First-principles data

Calculations on COTi₄ (P2/m) with vdW-DF2 yield an atomic volume of 13.3 Å3/atom.

With PET-MAD-S 1.6 (machine-learned potential), we obtain for NaCaLaBr6 (P3) a bulk modulus B_0 of 36 GPa.

With LDA, we obtain for BaSSeSr (R3m) an atomic volume of 29.8 Å3/atom.

With r2SCAN+D3(BJ), we obtain for BaO₈S₂Sr (R-3) (in the unit cell of BaSrSe₂O₈) a total (electronic + ionic) dielectric constant of 9.8.

Calculations on Mg3NiO4 (Pm-3m) (-1.5% uniaxial strain along [110]) with PBEsol+DMFT yield a maximum dynamically screened moment of a d shell in the paramagnetic state of 1.872 Bohr magnetons and a max. instantaneous d moment of 1.904 Bohr magnetons.

With PET-OMat-S (machine-learned potential), we obtain for AgGeInS₂Te₂ (C2) a transverse sound velocity v_t of the polycrystalline aggregate of 1.652 km s⁻¹ and a θ_D from the mean sound velocity of 175.8 K.

With r2SCAN, we obtain for MgHgZnSe3 (P3m1) (-2% biaxial strain in the (11-20) plane) a lowest zone-center optical phonon frequency (negative if imaginary) of 25.81 cm^-1.

Calculations on AgCuLa₂P₄Zn₂ (Cm) with PBEsol yield an atomic volume of 19.4 Å3/atom.